Calculated properties

VRu2Zn in P4/mmm, -1% uniaxial strain along [110] by PET-MAD-S 1.6 (machine-learned potential) (remark: without LO-TO splitting) -> top zone-centre optical mode 284 cm^-1
Al₃AgAs₂Se₂ in P4̄m2 by LDA (remark: without LO-TO splitting) -> top zone-centre optical mode 403 cm^-1
Ti3O in R-3c by LDA (remark: without LO-TO splitting) -> top zone-centre optical mode 583 cm^-1
AsNbO₄ in I4₁/a by PBEsol (remark: without LO-TO splitting) -> top zone-centre optical mode 739 cm^-1
SnNiAuPd in P3m1 by MACE-MPA-0 (machine-learned potential) (remark: without LO-TO splitting) -> top zone-centre optical mode 217 cm^-1
GaIn₃YN₅ in R3m, in the ScIn₃GaN₅ lattice by PBEsol (remark: without LO-TO splitting) -> top zone-centre optical mode 694 cm^-1
GaAgFr₂F₆ in Fm3̄m, (111) plane strained biaxially by +1.5% by r²SCAN (remark: without LO-TO splitting) -> top zone-centre optical mode 494 cm^-1
CV₂ in P3̄m1, uniaxial strain ∥ [0001]: +3%, transverse dimensions constant by HSE12 (remark: without LO-TO splitting) -> top zone-centre optical mode 691 cm^-1